compound, symmetry, system, method, remark, E_f [eV]
hexagonal ScGa3C3, "P63/mmc, no. 194", "neutral missing Ga atom (v_Ga) (4-fold site), 56-atom supercell, referenced to the pure elements", PET-MAD-S 1.6+D3(BJ) (machine-learned potential), -, 3.67
Cd3SeTe2, C2, "neutral Te vacancy, 24-atom cell, from the pure elements", DFT-PBEsol, -, 2.18
tetragonal SrCu2Sb2, "P4/nmm, no. 129", "neutral missing Sr atom (v_Sr), 30-atom supercell, referenced to the pure elements", PET-MAD-S 1.6 (machine-learned potential), -, 3.53
InGa3Al2N6, Cm, "neutral N vacancy (next to 2 Al and 2 Ga), 36-atom cell, from the pure elements", PBE+D3, doubtful: it includes the strain energy of another functional's geometry, 4.77
orthorhombic HfPtSi2, "Pmn21, no. 31", "neutral Pt-on-Si antisite defect (Pt_Si) (next to 4 Hf, 3 Pt and 3 Si), 32-atom supercell, referenced to the pure elements", MACE-MPA-0 (machine-learned potential), -, -1.36
hexagonal tungsten(IV) sulfide (WS2), "P63/mmc, no. 194", "neutral missing S atom (v_S), 24-atom supercell, W-rich conditions", DFT-PBEsol, doubtful: it includes the strain energy of another functional's geometry, 1.96
orthorhombic Zr3AlN, "Cmcm, no. 63", "neutral Al-on-Zr antisite defect (Al_Zr) (15-fold site), 30-atom supercell, referenced to the pure elements", DFT-PBE, -, 1.88
PtTe2, P-3m1, "neutral O interstitial, 27-atom cell, Pt-rich", PBE+D3(BJ), -, -0.02